Computed values

Within a mean-field microkinetic model on optB88-vdW//rev-vdW-DF2 (worse than guessing on published processes), thermal ALD of MoSi2 on Mo/Si-terminated tetragonal MoSi2(110) from Mo(N(CH3)2)4, then Si2Cl6, then H2 (doses: 10 Pa for 2 s then 100 Pa for 10 s then 100 Pa for 10 s, with 5 s purges) (remark: this model missed its lab check; growth from the precursor alone may be false; the model has no sink for the precursor's carbon, so any that stays limits growth; some by-products' volatility is assumed; unlimited, CVD-like growth from an endless supply of gas, with solid C favoured) is found to have a net Mo deposition per ALD cycle at 200 °C of 0.66 atoms/nm² and a net Si deposition per ALD cycle at 200 °C of 1.3 atoms/nm².
Within ωB97X-D3(BJ), the transition state for conversion of TiBr<sub>2</sub>I<sub>2</sub> and HI into TiBrI<sub>3</sub> and HBr by homogeneous vapor-phase protonolysis (on the S = 0 spin surface) is found to have a breaking titanium–bromine bond distance of 2.57 Å, a MBO of the breaking Ti–Br bond of 0.72, a breaking hydrogen–iodine bond distance of 1.82 Å, a MBO of the breaking H–I bond of 0.54, a forming Ti–I bond length of 2.81 Å and a Mayer bond order of the forming Ti-I bond of 0.70.
Within DFT-HSE06, V_O + 2 F near the a-SiO<sub>2</sub>/a-InGaZnO<sub>4</sub> interface (distance from interface 1 into the amorphous SiO<sub>2</sub>: 0.3 Å) (remark: one site in one model; a nearby site is lower; a lower state of another sort isn't counted; its depth differs with its charge; not checked against measurements) is found to have an E<sub>B</sub> (positive = exothermic binding) from 2 atomic F, midgap E<sub>F</sub> in a-InGaZnO<sub>4</sub> of 6.84 eV and a total energy gain from adding 2 free F atoms, with the Fermi level at the bottom of the conduction band of amorphous InGaZnO<sub>4</sub> of 9.47 eV.
An O atom (bonded to 1 In, 1 Ga and 1 Zn; 3.06 Å from the defect) at an O vacancy (charge 0; the missing O was bonded to 2 In and 1 Ga; nearest metals In at 1.6 Å, Ga at 1.7 Å, In at 2.2 Å, In at 3.1 Å and Zn at 3.5 Å) in a-InGaZnO (In:Ga:Zn = 3:1:1) was studied in DFT-r2SCAN (remark: not checked against measurements; a learned potential made the glass; with the core hole its sign may differ), where its initial-state ΔBE(O 1s) vs. the O mean in the defect-free film equals -0.27 eV and its O 1s binding energy shift without final-state effects, relative to the same atom in the absence of the defect equals -0.02 eV.
Within LAK on r²SCAN geometries, an In atom (bonded to 5 O; to 6 O without the defect; 3.01 Å from the defect) at interstitial H (charge -1; as H on metal; nearest metals In at 1.8 Å, In at 1.9 Å, In at 3.0 Å, In at 3.4 Å and Zn at 3.7 Å) in amorphous indium-zinc oxide (2:1 In:Zn) (remark: such values missed their lab check, which had only other elements; a learned potential made the glass; usually not the lowest form at this charge; includes a lasting rearrangement of the glass; the sign means little, as η is near 1) is found to have a nuclear quadrupole interaction constant C_Q(¹¹⁵In) of -179 MHz.
Be on O's site in IrO2 (space group P42/mnm) (rich limits set by the pure elements or spontaneous vacancies, ignoring other compounds) was studied in PBEsol on r²SCAN geometries (remark: not checked against measurements), where its solution energy of Be under Ir-rich conditions, relative to bulk Be equals 0.73 eV and its solution energy of Be under O-rich conditions, relative to bulk Be equals 2.06 eV.
the aqueous conversion of [Hf(H2PO4)2(H2O)6]²⁺ (dodecahedral, singlet, ligand bound by 2 phosphoryl O, protonated at phosphoryl O ×4) to [Hf(H2PO4)2(H2O)5]²⁺ (square antiprismatic, singlet, ligand bound by 3 phosphoryl O, protonated at phosphoryl O ×4) (balanced by liquid water; ligand, in any protonation state: phosphate) was studied in PBE0-D3(BJ)/SMD//B3LYP-D4 with no outer waters (remark: not checked against measurements), where its standard free energy change ΔG° at 25 °C equals 1.1 kJ mol⁻¹.
the transition state of the gas-phase oxygen transfer Cu(acac) + N2O → CuO(acac) + N2 (triplet path, step 1 of 2; acac: acetylacetonate) was studied in ωB97X-D3(BJ), where its scissile N–O bond distance equals 1.24 Å, its N-O Mayer bond order (bond broken by the reaction) equals 1.50, its Cu-O bond distance (bond that forms during the reaction) equals 2.83 Å and its MBO of the Cu–O bond that forms in the reaction equals 0.11.
A C atom (in CH3; bonded to 3 H, and to Ti of the surface) of the adsorbed product of the step InMe3 → InMe2* + Me* on bare TiN(100) (coverage 0.86 per nm²) was studied in r²SCAN+rVV10 (remark: the product may have lower forms), where its d(C–H) equals 1.10 Å, its r(C_ads–Ti_surf) equals 2.14 Å and its z − z(top heavy atom of the adsorbate-free surface) equals 2.3 Å.
An O atom (bonded to 2 Si at 1.60 to 1.61 Å with an angle of 145°; 7.5 Å from the defect's centre; 4.9 Å into the amorphous SiO2 from the other interface) at interstitial H (charge +1; 1.3 Å into the amorphous SiO2 from the interface) in a stack of m-phase HfO<sub>2</sub>(001) on an amorphous SiO<sub>2</sub> layer was studied in PBEsol ΔSCF on HSE06 geometries (remark: atoms' shifts narrowly missed their lab check; one small model of the interface; includes this model's interface dipole), where its O 1s core-level shift (CLS) referenced to the mean binding energy within the m-HfO<sub>2</sub> in the absence of the defect equals 1.92 eV, its initial-state contribution to the O 1s core-level shift relative to the average line inside defect-free monoclinic HfO<sub>2</sub> equals 0.19 eV and its O 1s ΔBE, final-state part (ref. mean line inside defect-free m-HfO<sub>2</sub>) equals 1.73 eV.
Within DFT-r2SCAN, an O atom (bonded to 2 In and 2 Zn at 1.99 to 2.30 Å) in amorphous In-Zn oxide (In:Zn = 5:1) (defect-free, quenched sample 7) (remark: such values missed their lab check; a learned potential made the glass) is found to have a ¹⁷O quadrupole coupling C_Q (eQV_zz/h) of 3.84 MHz and an EFG asymmetry parameter η of 0.76.
Within HISS, Be on Si's site in 3C-SiC (space group F-43m) (net spin 1 μB at charge -1 and 0 μB at charge -2) is found to have a generalized coordinate change ΔQ, charge states -1/-2 of 1.32 amu^½ Å and a largest shift in atomic position between the relaxed -1 and -2 charge states of 0.29 Å.
Within LAK on r²SCAN geometries, an O atom (bonded to 3 Ga; 3.55 Å from the defect) at interstitial H (charge -1; as a hydroxyl; nearest metals Ga at 2.4 Å, Ga at 2.6 Å, Ga at 2.7 Å, Ga at 2.7 Å and Ga at 2.8 Å) in amorphous indium-gallium oxide (1:5 In:Ga) (remark: such values missed their lab check; a learned potential made the glass; metals trap two of the electrons, and in HSE06 such forms are almost never as stable as charge +1) is found to have a ¹⁷O quadrupole coupling C_Q (eQV_zz/h) of 3.97 MHz.
Within PBEsol ΔSCF on r²SCAN+rVV10 geometries, a C atom (in C10H24N3W; bonded to 3 H and N; one of 2 alike) of the adsorbed product of the step O-H* + W(NtBu)2(NMe2)2 → O-W(NtBu)2(NMe2)* + HNMe2 on hydroxylated α-Al2O3(0001), with 15.3 bridging OH per nm² (coverage 0.73 per nm²) (remark: its lab check passed, but had no case like this; the product may have lower forms) is found to have a binding energy E<sub>b</sub> of the carbon 1s level with respect to the vacuum level of the surface without adsorbates (calibrated to one measured line) of 289.43 eV.
A C atom (bonded to 4 F) of intact adsorbed CF4 on HfO<sub>2</sub>(001) (monoclinic, fluorinated, bridging F: 7.6 nm⁻²) (adsorbed at a surface density of 0.95 × 10¹⁴ per cm²) was studied in r²SCAN ΔSCF on r²SCAN+rVV10 geometries (remark: not checked against measurements; one of several forms of this termination; the surface is metastable, as it has a lower form), where its ΔBE(C 1s) vs. gas-phase CF<sub>4</sub> (reference C bonded to 4 F) equals -0.32 eV, its initial-state C 1s chemical shift referenced to C bonded to 4 F atoms in the free CF<sub>4</sub> molecule equals 0.90 eV and its final-state relaxation contribution to the C 1s chemical shift from carbon bonded to 4 fluorine atoms in the free CF<sub>4</sub> molecule equals -1.22 eV.
A freestanding 0.88-nm-thick (110)-oriented thin film of Al3 Os2 (space group I4/mmm, no. 139) (4-atomic-layer-thick film) was studied in PBEsol on rescaled r²SCAN geometries (remark: not checked against measurements), where its energy ΔE above the bulk crystalline phase (T = 0 K) equals 0.457 eV per atom and its effective surface energy γ<sub>eff</sub> at 0 K (excess energy per nominal area) equals 2.36 J m⁻².
Within G0W0@ωB97X-D3(BJ)//ωB97X-D3(BJ), gaseous Co(acac)(C4H6) (name: (acetylacetonato)(butadiene)cobalt) (remark: not checked against measurements; spin-contaminated) is found to have an E<sub>B</sub> of occupied level 7 (numbered from the HOMO, degenerate levels grouped) of 9.5 eV, an E<sub>B</sub> of occupied level 8 (numbered from the HOMO, degenerate levels grouped) of 9.5 eV, an E<sub>B</sub> of occupied level 9 (numbered from the HOMO, degenerate levels grouped) of 9.8 eV, an E<sub>B</sub> of occupied level 10 (numbered from the HOMO, degenerate levels grouped) of 9.8 eV, an E<sub>B</sub> of occupied level 11 (numbered from the HOMO, degenerate levels grouped) of 9.9 eV and an E<sub>B</sub> of occupied level 12 (numbered from the HOMO, degenerate levels grouped) of 10.7 eV.
Within DFT-r2SCAN, Co (space group P63/mmc) (in shear on (11-20) along [0001], other stresses relaxed) is found to have a true shear stress at a shear strain of 1.4% of 1.30 GPa, a true shear stress at a shear strain of 3.5% of 3.04 GPa, a true shear stress at a shear strain of 7% of 5.29 GPa, a true shear stress at a shear strain of 8.8% of 6.22 GPa and a true shear stress at a shear strain of 10.5% of 6.80 GPa.
Within DFT-PBEsol, the band of the N-H stretch of hydrogen-bonded NH2 bonded to Hf and Si (one mode per cell) at the reacting site before the step N-HfCl3* + N2H4 → N-HfCl2(NHNH2)* + HCl (earlier: HfCl4 binds at N-H and loses Cl as HCl) on (0001) face of beta-Si<sub>3</sub>N<sub>4</sub> carrying 6.0 NH<sub>2</sub> sites and 6.0 NH sites per nm² (A<sub>cell</sub> = 1.5 nm²) (remark: not checked against measurements; rough, from few k-points) is found to have an infrared intensity per cell, sum of the two in-plane polarizations of 170 km/mol.
Within ωB97M-V/SMD//B3LYP-D4, the fifth transition state in the aqueous cleavage of the Si-N bond of Si(CH3)(NH2)2-NHSiH3 (a cluster model of SiCN) by water (helped by NH3) (3 further explicit waters, etchant at 1 mol/L, associative path; at this point: Si-N breaks) is found to have a Si–N(leaving group) Wiberg bond index of 0.21, an intrinsic atomic orbital partial charge on the central silicon atom of 1.66 e and a net atomic charge of the leaving N from IAO population analysis of -0.96 e.
Within DFT-r2SCAN, a Ga atom (neighbours O at 1.85, 1.87, 2.00 and 2.30 Å; H at 1.58 Å; nearest metal Ga at 3.00 Å; 1.58 Å from the defect) at an O vacancy holding two H (charge 0; as two H on metals; the missing O was bonded to 3 Ga; nearest metals Ga at 1.8 Å, Ga at 1.9 Å, Ga at 2.0 Å, Ga at 2.8 Å and Ga at 3.2 Å) in amorphous Ga2O3 (remark: not checked against measurements; a learned potential made the glass; with the core hole its sign may differ) is found to have an initial-state ΔBE(Ga 1s) vs. the Ga mean in the defect-free film of 0.00 eV and a Ga 1s binding energy shift without final-state effects, relative to the same atom in the absence of the defect of 0.06 eV.
wz-GaN:Ca,Hf with 8.33% Ca and 8.33% Hf as percentages of all cation sites ((0001) film, in-plane biaxial strain 0%, a single quasi-random Ga<sub>40</sub>Ca<sub>4</sub>Hf<sub>4</sub>N<sub>48</sub> configuration, best (lowest) unconstrained path found for reversing P in 48 f.u.) was studied in HSE06 on r²SCAN+rVV10 geometries (remark: not checked against measurements), where its activation barrier for ferroelectric switching equals 87.4 meV per formula unit.
Within DFT-r2SCAN, an O atom (bonded to 2 In and 1 Zn; 2.90 Å from the defect) at an O vacancy with one H 2.4 Å away (charge -1; as H on metal; the missing O was bonded to 2 In and 2 Zn; the metals nearest to the vacant site are In at 1.8 Å, Zn at 2.2 Å, In at 2.4 Å, Zn at 2.4 Å and Zn at 3.5 Å) in amorphous indium-zinc oxide (1:2 In:Zn) (remark: such values missed their lab check; a learned potential made the glass; it may ionize in a larger cell; metals trap two of the electrons, and in HSE06 such forms are almost never as stable as charge +1) is found to have a ¹⁷O quadrupole coupling C_Q (eQV_zz/h) of 6.37 MHz and an EFG asymmetry parameter η of 0.18.
Within rev-vdW-DF2, the reaction SiH2I2* → SiHI2* + H* on Si-terminated IrSi(011) (axes b < a < c) precovered with 4.4 PF3 per nm² (1.57 nm² cell) (remark: this method missed its lab check on clean surfaces' barriers; the barrier may be too low, as DFT didn't follow the whole path; it binds differently on the clean surface) is found to have a transition-state energy relative to that on the clean surface, both referenced to the gas phase of 1.77 eV.
Within DFT-HSE06, the fluorine-yttrium pair (F<sub>O</sub>–Y<sub>Zr</sub>) in baddeleyite (ZrO<sub>2</sub>) (charge +1, spin 1/2, on the O site with 3 Zr at a mean 2.09 Å, about C1 symmetry, nucleus: O with 3 Zr at 2.07 to 2.18 Å, 2.59 Å from the atom with the most spin) is found to have a smallest-magnitude principal value of the ¹⁷O hyperfine tensor of 0.18 MHz, an intermediate-magnitude principal value of the ¹⁷O hyperfine tensor of 0.29 MHz, an oxygen-17 hyperfine interaction tensor eigenvalue farthest from zero of -57.5 MHz and an A<sub>iso</sub>^core(¹⁷O) of 16.4 MHz.
Within r²SCAN+rVV10 on rev-vdW-DF2 geometries, an ordered monolayer of the thiol C11H24OS (R-SH → RS* + ½ H2, R = 11-hydroxyundecyl) on bare Ni(111) (5.5 molecules per nm², 2 per cell) (remark: this kind of calculation missed its lab check; such changes were mostly too negative) is found to have a ΔΦ of -1.87 eV.
Within DFT-PBEsol, the band of the antisymmetric C-H stretch of CH3 bonded to N (the lower in wavenumber of 2 such; 4 modes per cell) at the reacting site after the step O-SiMe3* + SiH(NMe2)3 → O-SiH(NMe2)2* + SiMe3(NMe2) (earlier: SiMe3(NMe2) binds at O-H and loses NMe2 as HNMe2) on α-cristobalite SiO2(101) with 4.9 single silanols per nm² (1.6 nm² cell) (remark: not checked against measurements; the product may have lower forms) is found to have an IR band intensity per simulation cell (electric field along the surface normal) of 40 km/mol.
Within DFT-r2SCAN, a tellurium divacancy (V<sub>Te</sub>–V<sub>Te</sub>) in Cd1 Te1 (minimum-energy configuration at every charge state) (remark: not checked against measurements) is found to have a minimum principal component of the elastic dipole tensor for q = 0 (positive = expansive) of -12.8 eV, a median of the three elastic dipole tensor eigenvalues for the defect with charge 0 (positive when the crystal tends to expand) of -9.4 eV and a largest eigenvalue of the defect force-dipole tensor at charge 0 (positive when the defect expands the lattice) of -6.8 eV.
Within RPBE//rev-vdW-DF2, a MoCl<sub>4</sub> adsorbate on Si-terminated Mo<sub>3</sub>Si(110) bearing 14.8 H atoms nm⁻² (lateral cell area: 1.35 nm²) (remark: the same calculation in rev-vdW-DF2 missed its lab check on clean surfaces; an adsorbed state may be short-lived; it may split as it lands) is found to have a change in adsorption energy relative to the clean surface (positive = weaker binding) of 0.42 eV.
Within RPBE//rev-vdW-DF2, the elementary step Al(CH<sub>3</sub>)<sub>2</sub>Cl* + NiCl<sub>2</sub>* → Al(CH<sub>3</sub>)<sub>2</sub>Cl<sub>2</sub>* + NiCl* on Al-terminated Ni<sub>2</sub>Al<sub>3</sub>(10-11) (remark: this method puts whole depositions too far uphill) is found to have a surface reaction energy ΔE, each adsorbate in its own cell of -0.04 eV.
Within r²SCAN with HSE06 band edges, a cobalt interstitial in argutite (GeO<sub>2</sub>) (each chemical potential set to the energy per atom of the pure element) (remark: a lower state may be missing; not checked against measurements) is found to have a formation energy for E<sub>F</sub> in the middle of the band gap of 1.94 eV and a stable charge state q at midgap E<sub>F</sub> of 2 e.
The carbon-carbon pair (C<sub>B</sub>–C<sub>N</sub>) in hexagonal BN (at the measured lattice, charge -1, spin 1/2, about C2v symmetry, nucleus: B with 2 N at 1.46 to 1.47 Å and 1 C at 1.48 Å, 2.51 Å from the atom with the most spin, mean of 2 alike) was studied in r²SCAN on HSE06 geometries (remark: in a test radical the isotropic part was over 25% off the all-electron value), where its isotropic component of the boron-11 hyperfine interaction equals 10.5 MHz and its axial part b of the boron-11 hyperfine tensor (where A∥ = a + 2b) equals 4.33 MHz.